Computed values

[DFT (r2SCAN)] K at an Ni site in a-Ni55W45, averaged over the different sites (remark: a learned potential made the glass): QB(K) = 0.47 e, atomic volume of K from Bader analysis = 12.3 Å^3, magnetic moment of K = 0 μ_B, nearest-neighbour distance from K = 2.38 Å
[DFT (r2SCAN)] orthorhombic RhSi (space group Pnma), K diffusing by the vacancy mechanism, Si-site species + V_Si pair, cell setting with b < a < c: QTAIM (Bader) net atomic charge of K at the saddle point = 0.61 e, m_K at the TS = 0 μ_B, relaxation volume ΔV_rel at the transition state = 18.3 Å^3, d_min(K-Rh) at the TS = 2.51 Å, d_min(K-Si) at the TS = 2.92 Å
[DFT (r2SCAN)] interstitial K in amorphous W36Si14N50, initial guess: largest voids, structure relaxed, mean across sites (remark: a learned potential made the glass): Bader partial charge of potassium at the transition state of the lowest-activation-energy hop = 0.70 e, Bader volume of K at the saddle point of the lowest-barrier hop = 14.8 Å^3, magnetic moment on K at the transition state for the lowest-energy-barrier hop = 0 μ_B, nearest-neighbour distance of K at the saddle point of the lowest-barrier hop = 2.34 Å
[DFT (r2SCAN)] low quartz (SiO2), (K_{i}–Ga_{Si}) defect complex, charge 0, atom: K with 8 O at 2.38 to 3.09 Å, 1 Ga at 2.98 Å and 1 Si at 2.98 Å, part of the defect: ground-state partial charge on potassium from Bader analysis = 0.83 e
[DFT (r2SCAN)] tetragonal Ta4N5 (space group I4/m), K_{Ta}: net Bader charge of potassium = 0.63 e, local magnetic moment on K = 0 μ_B, relaxation volume ΔV_rel = 9.8 Å^3, nearest K–N separation = 2.32 Å, nearest K–Ta separation = 2.97 Å